Simulation summary

| formula | space group | system | theory | remark | result |
|---|---|---|---|---|---|
| a-In–Ga–Zn–O with cation ratio In:Ga:Zn = 1:3:6 | - | Zn atom (bonded to 4 O at 1.92 to 2.06 Å), non-defective cell, melt-quench realization 5 | LAK on r2SCAN geometries | such values missed their lab check; a learned potential made the glass; the sign means little, as η is near 1 | nuclear quadrupole coupling constant C_Q of ⁶⁷Zn 14.9 MHz |
| the aqueous equilibrium [Ce(H2O)8]³⁺ + CHO2⁻ ⇌ [Ce(CHO2)(H2O)7]²⁺ + H2O | - | ligand, in any protonation state: formate | r2SCAN-D4/SMD//B3LYP-D4 with no outer waters | the same calculation in ωB97M-V/SMD missed its lab check; the method's mean absolute error on like measurements is 10.1 log units; Ce's f orbital was held fixed, which can move it by several kJ/mol | binding constant expressed as log10 K at 25 °C 6.8 |
| an interstitial H2 molecule in amorphous In-Ga-Zn oxide (In:Ga:Zn = 4:1:1) | - | - | HISS | a learned potential made the glass; not checked against measurements | standard deviation across sites next to voids of the minimum single-jump diffusion barrier of H2 (q = 0) 0.65 eV |
| zinc blende BAs | - | Cu replacing B, N↑ − N↓ equivalent to 1 μB at q = -1 and 0 μB at q = -2 | HSE06 | such barriers missed their lab check, and real ones can be far lower | classical electron-capture energy barrier from the crossing of the configuration-coordinate curves, initial charge -1 1.70 eV; E_b (Marcus), electron capture, q = -1 1.18 eV; Marcus-theory energy barrier to hole capture, initial charge -2 1.77 eV |
| freestanding HfO2 membrane with (001) faces and 6 cation layers, derived from the polar oIII polymorph (Pca2_1) | - | 1 HF added per 26 Å² cell on each of the two surfaces, polar c axis, (+) and (−) faces those of the as-cut slab | HSE06 on r2SCAN+rVV10 geometries | not checked against measurements; the film left that phase as it relaxed, and what it became depends on the search | surface excess energy per unit area relative to the parent crystal and gaseous HF at 0 K, averaged over both sides 0.003 J/m²; energy measured from the monoclinic (P21/c) bulk and a reservoir of free HF at 0 K 73.3 meV per cation |
| hydroxylated α-cristobalite SiO2(101) (single silanols, 4.9 OH/nm²) | - | reaction Ga-O-H* + SiMe3(NMe2) → Ga-O-SiMe3* + HNMe2 (next cycle's ligand exchange; following O-H* + GaMe3 → O-GaMe2* + CH4 and then O-GaMe2* + H2O → O-GaMe(OH)* + CH4 and then O-GaMe(OH)* + H2O → O-Ga(OH)2* + CH4; the grafted Ga is bonded to one O and one OH of the surface), 1.63 nm² supercell | r2SCAN+rVV10 | the starting surface has a lower form | shift in the cell's dipole toward the vacuum after the step and purge of any gaseous product, referenced to the pre-step surface 0.14 e Å |
| 4H-SiC | P63mc | Be on Si's site next to vanadium (V, which isn't a vacancy) on Si's site, 4H polytype, charge 0, spin 1/2, on the hexagonal site of Si and the quasi-cubic site of Si, about C1 symmetry, nucleus: Si with 4 C at 1.86 to 1.90 Å, 1.86 Å from the atom with the most spin, the 2nd highest in isotropic coupling's size of 3 such | HSE06 | the isotropic part lacks core polarization | smallest-magnitude principal value of the ²⁹Si hyperfine tensor 24.1 MHz; intermediate-magnitude principal value of the ²⁹Si hyperfine tensor 25.0 MHz; silicon-29 hyperfine interaction along the principal axis of strongest coupling 26.8 MHz |
| amorphous In-Ga oxide (In:Ga = 1:2) | - | O atom (neighbours Ga at 1.87 Å (which has 4 O), In at 2.06 Å (7 O), In at 2.18 Å (6 O); 3.84 Å from the defect) at an O vacancy (charge 0; the missing O was bonded to 1 In and 2 Ga; nearest metals Ga at 1.5 Å, In at 1.5 Å, Ga at 2.5 Å, Ga at 3.3 Å and In at 3.4 Å) | LAK ΔSCF on r2SCAN geometries | not checked against measurements; a learned potential made the glass | XPS chemical shift ΔE_b of the O 1s level relative to its mean in the defect-free film 0.06 eV |
| COOH adsorbed on the Rh(211) surface with 1.7 preadsorbed EtCp ligands per nm² | - | surface cell area 1.78 nm² | rev-vdW-DF2 | - | d_min(O–Rh), adsorbate O to surface Rh 2.15 Å; d_min(C–Rh), adsorbate C to surface Rh 1.96 Å; longest O-C bond length in the adsorbate 1.35 Å; O–H bond length in the adsorbate 0.98 Å |
| pristine TiN(100) | - | C atom (in C4H10O3P; bonded to 2 H, C and P) of reacted BuPO3H2 (split into C4H10O3P (on Ti) and H (on Ti)), coverage = 0.56/nm2 | r2SCAN ΔSCF on r2SCAN+rVV10 geometries | its lab check passed, but had no case like this; other products may be lower; the hole is probably overscreened in this small cell; a charge-transfer final state, so the main line may lie higher | C 1s core-level binding energy (CLBE, Fermi-level reference, aligned to one measured peak) 285.98 eV |
| gas-phase ion-pair formation e⁻ + SbCl3(NMe3) → SbCl2(NMe3)⁺ + Cl⁻ + e⁻ | - | - | CCSD(T)//ωB97X-D3(BJ) | not checked against measurements | thermodynamic energy threshold E_thr at 0 K 5.92 eV |
| amorphous Ga-Zn oxide (Ga:Zn = 1:2) | - | Zn atom (bonded to 5 O; 3.84 Å from the defect) at an O vacancy (charge 0; the missing O was bonded to 1 Ga and 3 Zn; nearest metals Zn at 1.4 Å, Ga at 1.7 Å, Zn at 1.9 Å, Zn at 2.4 Å and Zn at 3.4 Å) | HSE06 on r2SCAN geometries | such values missed their lab check; a learned potential made the glass | nuclear quadrupole coupling constant C_Q of ⁶⁷Zn -24.3 MHz |
| monolayer WSe2 | - | etch step Cl2(g) → Cl (held as an anion, near the surface but with no covalent bond to it) + Cl (on 1 Se) (Cl2 breaking its Cl-Cl bond), 1.51 nm² surface cell | r2SCAN+rVV10 | - | transition-state shift in the cell's outward dipole moment, referenced to the surface before the step -0.88 e Å; change in outward dipole moment per cell from the initial surface to the adsorbed products -0.79 e Å |
| the aqueous equilibrium [Rh(H2O)6]³⁺ + C2O4²⁻ ⇌ [Rh(C2O4)(H2O)4]⁺ + 2 H2O | - | ligand, in any protonation state: oxalate | DLPNO-CCSD(T)/CBS//B3LYP-D4 plus ωB97M-V/SMD solvation with no outer waters | the same calculation in ωB97M-V/SMD missed its lab check; the method's mean absolute error on like measurements is 9.5 log units | binding constant expressed as log10 K at 25 °C 33.3 |
| monoclinic Ga2O3 | - | pair made of a C dopant on an O site and a C dopant on an O site (C_O–C_O), charge +1, spin 1/2, on the O site with 3 Ga at a mean 1.91 Å and the O site with 3 Ga at a mean 1.91 Å, about Ci symmetry, nucleus: O with 4 Ga at 1.87 to 2.05 Å, 2.8 Å from the atom with the most spin, mean of 2 alike | r2SCAN on HSE06 geometries | - | ¹⁷O quadrupolar coupling constant C_Q -1.70 MHz; N↑ − N↓ in the atom's Voronoi cell 0.032 electrons |
| wurtzite AlN | P6_3mc, hexagonal | pair made of a N self-interstitial and an Y dopant on an Al site (N_i–Y_Al), charge 0, spin 1/2, about Cs symmetry, nucleus: Al with 4 N at 1.90 to 1.92 Å, 2.96 Å from the atom with the most spin | PBEsol on HSE06 geometries | the isotropic part lacks core polarization | isotropic hyperfine parameter a for ²⁷Al -2.72 MHz; ²⁷Al anisotropic hyperfine constant b (A∥ = a + 2b) 0.39 MHz |